Calculated properties

When TiFe4Ir [F-43m, cubic] (parallel spins) is calculated with LDA (VWN), the net magnetic moment μ is 1.00 μB/atom.